Calculated properties

1. amorphous Si3N4 with NH2 and NH (rearranged configuration), one impact of a neutral 25 eV Ne atom, incident along the normal, aimed at a point 0.1 Å from the highest Si atom, on a line that passes 0.60 Å from H 0.7 Å above the top and 0.66 Å from N at the top, slab at 0 K, depths below the host's highest atom, negative above it: r²SCAN molecular dynamics (remark: one trajectory, not a mean; a learned potential made the glass) kinetic energy of the impinging particle at a simulation time of 0.8 fs 24.99 eV, kinetic energy of the impinging particle at a simulation time of 5 fs 24.95 eV, kinetic energy of the impinging particle at a simulation time of 9.3 fs 24.30 eV, kinetic energy of the impinging particle at a simulation time of 13.6 fs 19.34 eV, kinetic energy of the impinging particle at a simulation time of 17.8 fs 10.59 eV, kinetic energy of the impinging particle at a simulation time of 19.7 fs 8.26 eV
2. W(110) without adsorbates, one impact of a neutral 75 eV Ar atom, incident along the normal, aimed at a point 0.1 Å from the highest W atom, on a line that passes 0.10 Å from W at the top and 1.48 Å from W 2.1 Å below the top, slab at 0 K, depths below the host's highest atom, negative above it: r²SCAN molecular dynamics (remark: one trajectory, not a mean) kinetic energy of the impinging particle at a simulation time of 0.7 fs 75.02 eV, kinetic energy of the impinging particle at a simulation time of 4.1 fs 75.00 eV, kinetic energy of the impinging particle at a simulation time of 7.5 fs 74.88 eV, kinetic energy of the impinging particle at a simulation time of 10.9 fs 74.00 eV, kinetic energy of the impinging particle at a simulation time of 14.4 fs 63.41 eV, kinetic energy of the impinging particle at a simulation time of 18.5 fs 3.38 eV
3. freely suspended single-layer graphene, one impact of a neutral 15 eV Ar atom, incident along the normal, aimed at a point 0.1 Å from the highest C atom, on a line that passes 0.10 Å from C at the top and 1.36 Å from C at the top, slab at 0 K, depths below the host's highest atom, negative above it: r²SCAN molecular dynamics (remark: one trajectory, not a mean) kinetic energy of the impinging particle at a simulation time of 1.3 fs 15.03 eV, kinetic energy of the impinging particle at a simulation time of 8.9 fs 14.82 eV, kinetic energy of the impinging particle at a simulation time of 16.8 fs 12.90 eV, kinetic energy of the impinging particle at a simulation time of 28.6 fs 3.23 eV, kinetic energy of the impinging particle at a simulation time of 70.2 fs 0.85 eV, kinetic energy of the impinging particle at a simulation time of 98.8 fs 0.96 eV
4. Cu(111) without adsorbates, one impact of a neutral 50 eV Ar atom, incident at 55° from the normal, on a line that passes 1.03 Å from Cu at the top and 1.82 Å from Cu at the top, slab at 0 K, depths below the host's highest atom, negative above it: r²SCAN molecular dynamics (remark: one trajectory, not a mean) kinetic energy of the impinging particle at a simulation time of 0.8 fs 50.03 eV, kinetic energy of the impinging particle at a simulation time of 5 fs 49.99 eV, kinetic energy of the impinging particle at a simulation time of 9.2 fs 49.93 eV, kinetic energy of the impinging particle at a simulation time of 13.4 fs 49.77 eV, kinetic energy of the impinging particle at a simulation time of 17.6 fs 49.41 eV, kinetic energy of the impinging particle at a simulation time of 21.8 fs 48.67 eV
5. bare TiN(100), one impact of a neutral 35 eV Ar atom, incident along the normal, on a line that passes 1.08 Å from N at the top and 1.12 Å from Ti 0.2 Å below the top, slab at 0 K, depths below the host's highest atom, negative above it: r²SCAN molecular dynamics (remark: one trajectory, not a mean) kinetic energy of the impinging particle at a simulation time of 30.2 fs 6.18 eV, kinetic energy of the impinging particle at a simulation time of 50.6 fs 0.58 eV, kinetic energy of the impinging particle at a simulation time of 104.2 fs 2.74 eV, kinetic energy of the impinging particle at a simulation time of 135.1 fs 4.05 eV, kinetic energy of the impinging particle at a simulation time of 149.7 fs 4.21 eV, kinetic energy of the impinging particle at a simulation time of 178.3 fs 4.26 eV
6. reconstructed a-Al2O3 surface with F, one impact of a neutral 25 eV Ar atom, incident along the normal, on a line that passes 1.32 Å from F 0.7 Å above the top and 1.45 Å from Al 0.5 Å below the top, slab at 0 K, depths below the host's highest atom, negative above it: r²SCAN molecular dynamics (remark: one trajectory, not a mean; a learned potential made the glass) kinetic energy of the impinging particle at a simulation time of 1.2 fs 25.02 eV, kinetic energy of the impinging particle at a simulation time of 7.1 fs 24.90 eV, kinetic energy of the impinging particle at a simulation time of 13 fs 23.86 eV, kinetic energy of the impinging particle at a simulation time of 19 fs 20.26 eV, kinetic energy of the impinging particle at a simulation time of 25.5 fs 17.21 eV, kinetic energy of the impinging particle at a simulation time of 32.5 fs 13.68 eV
7. hydroxylated monoclinic HfO2(-111) with 2.3 terminal OH and 2.3 bridging OH per nm², after 3.1 exchanges per nm² of OH for Cl, one impact of a neutral 50 eV Ar atom, incident along the normal, aimed at a point 0.1 Å from the highest Hf atom, on a line that passes 1.87 Å from O at the top and 0.10 Å from Hf 1.0 Å below the top, slab at 0 K, depths below the host's highest atom, negative above it: r²SCAN molecular dynamics (remark: the pseudopotentials make the closest collision's repulsion too high; the total energy wasn't well conserved; one trajectory, not a mean) kinetic energy of the impinging particle at a simulation time of 24.6 fs 1.49 eV, kinetic energy of the impinging particle at a simulation time of 33.2 fs 20.57 eV, kinetic energy of the impinging particle at a simulation time of 39.6 fs 21.59 eV, kinetic energy of the impinging particle at a simulation time of 45.9 fs 21.77 eV, kinetic energy of the impinging particle at a simulation time of 52.3 fs 21.78 eV
8. Si(100)-(2×1), with one Br on each dimer atom, one impact of a neutral 25 eV He atom, incident along the normal, aimed at a point 0.1 Å from the highest Si atom, on a line that passes 0.77 Å from Br 2.1 Å above the top and 0.10 Å from Si at the top, slab at 0 K, depths below the host's highest atom, negative above it: r²SCAN molecular dynamics (remark: one trajectory, not a mean) kinetic energy of the impinging particle at a simulation time of 11.2 fs 20.06 eV, kinetic energy of the impinging particle at a simulation time of 13.3 fs 18.89 eV, kinetic energy of the impinging particle at a simulation time of 35.7 fs 16.05 eV, kinetic energy of the impinging particle at a simulation time of 57.4 fs 16.64 eV, kinetic energy of the impinging particle at a simulation time of 82.3 fs 15.57 eV, kinetic energy of the impinging particle at a simulation time of 103.3 fs 16.88 eV
9. CH3-functionalized amorphous SiO2 (4.1 Si-CH3 per nm²), one impact of a neutral 15 eV Ar atom, incident along the normal, aimed at a point 0.1 Å from the highest Si atom, on a line that passes 1.28 Å from H 1.7 Å above the top and 1.40 Å from C 0.8 Å above the top, slab at 0 K, depths below the host's highest atom, negative above it: r²SCAN molecular dynamics (remark: the total energy wasn't well conserved; one trajectory, not a mean; a learned potential made the glass) kinetic energy of the impinging particle at a simulation time of 46.3 fs 2.28 eV, kinetic energy of the impinging particle at a simulation time of 68.8 fs 2.17 eV, kinetic energy of the impinging particle at a simulation time of 86.8 fs 2.71 eV, kinetic energy of the impinging particle at a simulation time of 104.5 fs 2.72 eV, kinetic energy of the impinging particle at a simulation time of 139 fs 2.75 eV, kinetic energy of the impinging particle at a simulation time of 155.5 fs 2.76 eV
10. AlN(0001) terminated by NH2 on 75 % and NH3 on 25 % of the top-layer Al atoms, one impact of a neutral 25 eV Ar atom, incident along the normal, on a line that passes 0.88 Å from H 0.5 Å above the top and 0.77 Å from H 0.3 Å above the top, slab at 0 K, depths below the host's highest atom, negative above it: r²SCAN molecular dynamics (remark: the total energy wasn't well conserved; one trajectory, not a mean) kinetic energy of the impinging particle at a simulation time of 1.2 fs 25.02 eV, kinetic energy of the impinging particle at a simulation time of 7.1 fs 24.75 eV, kinetic energy of the impinging particle at a simulation time of 13 fs 22.35 eV, kinetic energy of the impinging particle at a simulation time of 20.4 fs 11.19 eV, kinetic energy of the impinging particle at a simulation time of 35.5 fs 0.91 eV, kinetic energy of the impinging particle at a simulation time of 71.1 fs 0.39 eV
11. clean Si0.5Ge0.5(100)-p(2×2) surface with buckled dimers, one impact of a neutral 35 eV Ar atom, incident along the normal, aimed at a point 0.1 Å from the middle of the widest gap between the top atoms, on a line that passes 0.51 Å from Ge 2.9 Å below the top and 1.52 Å from Ge 4.3 Å below the top, slab at 0 K, depths below the host's highest atom, negative above it: r²SCAN molecular dynamics (remark: one trajectory, not a mean) kinetic energy of the impinging particle at a simulation time of 33.8 fs 7.96 eV, kinetic energy of the impinging particle at a simulation time of 35.4 fs 6.44 eV, kinetic energy of the impinging particle at a simulation time of 64.6 fs 6.61 eV, kinetic energy of the impinging particle at a simulation time of 102.1 fs 7.39 eV, kinetic energy of the impinging particle at a simulation time of 123.3 fs 7.98 eV, kinetic energy of the impinging particle at a simulation time of 154.6 fs 8.07 eV
12. Mo(110) without adsorbates, one impact of a neutral 50 eV Ar atom, incident along the normal, on a line that passes 1.56 Å from Mo at the top and 1.68 Å from Mo at the top, slab at 0 K, depths below the host's highest atom, negative above it: r²SCAN molecular dynamics (remark: one trajectory, not a mean) kinetic energy of the impinging particle at a simulation time of 27.9 fs 23.60 eV, kinetic energy of the impinging particle at a simulation time of 34.2 fs 17.12 eV, kinetic energy of the impinging particle at a simulation time of 38.5 fs 2.17 eV, kinetic energy of the impinging particle at a simulation time of 48.8 fs 4.67 eV, kinetic energy of the impinging particle at a simulation time of 75.6 fs 5.63 eV, kinetic energy of the impinging particle at a simulation time of 111.1 fs 6.60 eV